Calculated properties

rhombohedral BaCN₂; r2SCAN + SOC; valence spin splitting 0.00 meV; valence spin splitting coefficient α 0.00 eV Å; conduction spin splitting 0.00 meV; conduction spin splitting coefficient α 0.00 eV Å
sodium bismuth indium selenide Na₂BiInSe₄ (P2/m, #10); r2SCAN + SOC; valence spin splitting 0.00 meV; valence spin splitting coefficient α 0.00 eV Å; conduction spin splitting 0.00 meV; conduction spin splitting coefficient α 0.00 eV Å
CaZrP₂O₈ (Pnma, #62); r2SCAN + SOC; valence spin splitting 0.00 meV; valence spin splitting coefficient α 0.00 eV Å; conduction spin splitting 0.00 meV; conduction spin splitting coefficient α 0.00 eV Å
C₁₀H₁₆BrN₂S₄Sb (P1̄, #2); r2SCAN + SOC; valence spin splitting 0.00 meV; valence spin splitting coefficient α 0.00 eV Å; conduction spin splitting 0.00 meV; conduction spin splitting coefficient α 0.00 eV Å
type-IV clathrate Si (P6/mmm, #191); r2SCAN + SOC; valence spin splitting 0.00 meV; valence spin splitting coefficient α 0.00 eV Å; conduction spin splitting 0.00 meV; conduction spin splitting coefficient α 0.00 eV Å
barium palladium fluoride Ba₂PdF₆ (Cmce, #64); r2SCAN + SOC; valence spin splitting 0.00 meV; valence spin splitting coefficient α 0.00 eV Å; conduction spin splitting 0.00 meV; conduction spin splitting coefficient α 0.00 eV Å
Zr2WO4(PO4)2 (Pbcn); r2SCAN + SOC; valence spin splitting 0.00 meV; valence spin splitting coefficient α 0.00 eV Å; conduction spin splitting 0.00 meV; conduction spin splitting coefficient α 0.00 eV Å
C₂H₁₂N₆O₆S₂Zn (Fdd2, #43); r2SCAN + SOC; valence spin splitting 1 meV; conduction spin splitting 0.00 meV
BiLaNaKO₅ (P4/nmm, #129); r2SCAN + SOC; valence spin splitting 0.00 meV; valence spin splitting coefficient α 0.00 eV Å; conduction spin splitting 0.00 meV; conduction spin splitting coefficient α 0.00 eV Å
lithium magnesium ruthenium hydride LiMg₂RuH₇ (P6₃/mmc, #194); r2SCAN + SOC; valence spin splitting 0.00 meV; valence spin splitting coefficient α 0.00 eV Å; conduction spin splitting 0.00 meV; conduction spin splitting coefficient α 0.00 eV Å
CdO (P3m1); r2SCAN + SOC; valence spin splitting 0.00 meV; valence spin splitting coefficient α 0.38 eV Å; conduction spin splitting 0.00 meV; conduction spin splitting coefficient α 0.24 eV Å
fergusonite YNbO4 (C2/c); r2SCAN + SOC; valence spin splitting 0.00 meV; valence spin splitting coefficient α 0.00 eV Å; conduction spin splitting 0.00 meV; conduction spin splitting coefficient α 0.00 eV Å
Mg3(PO4)2·8H2O (C2/c); r2SCAN + SOC; valence spin splitting 0.00 meV; valence spin splitting coefficient α 0.00 eV Å; conduction spin splitting 0.00 meV; conduction spin splitting coefficient α 0.00 eV Å
rubidium zinc oxide RbZnO (Immm, #71); r2SCAN + SOC; valence spin splitting 0.00 meV; valence spin splitting coefficient α 0.00 eV Å; conduction spin splitting 0.00 meV; conduction spin splitting coefficient α 0.00 eV Å
barium magnesium fluoride Ba₆Mg₇F₂₆ (Immm, #71); r2SCAN + SOC; valence spin splitting 0.00 meV; valence spin splitting coefficient α 0.00 eV Å; conduction spin splitting 0.00 meV; conduction spin splitting coefficient α 0.00 eV Å
thallium indium neptunium oxide TlIn₂NpO₈ (Cmmm, #65); r2SCAN + SOC; valence spin splitting 0.00 meV; valence spin splitting coefficient α 0.00 eV Å; conduction spin splitting 0.00 meV; conduction spin splitting coefficient α 0.00 eV Å